Simulation summary

When the O atom (of those within 4 Å) whose 1s level changes most at an O vacancy holding one H (charge -1; with two electrons trapped on metals) in amorphous In-Ga-Zn oxide (In:Ga:Zn = 2:1:3) is calculated with LAK on r2SCAN geometries (remark: such values missed their lab check; a learned potential made the glass; some sites may ionize in a larger cell; some sites include a lasting rearrangement of the glass; most sites are probably less stable than at charge +1), the size of the quadrupole coupling C_Q of ¹⁷O (mean over 6 sites) is 3.34 MHz, the size of the quadrupole coupling C_Q of ¹⁷O (lowest of 6 sites) is 2.10 MHz, the size of the quadrupole coupling C_Q of ¹⁷O (highest of 6 sites) is 4.77 MHz and the scatter (1σ) of the size of the quadrupole coupling C_Q of ¹⁷O (over 6 sites) is 1.07 MHz.
We ran r2SCAN meta-GGA on Pd2Ta (Immm) (r²SCAN geometry, a < b < c setting) and found that its ballistic conductance per area (across the (111) plane) is 0.885 ×10¹⁵ S/m².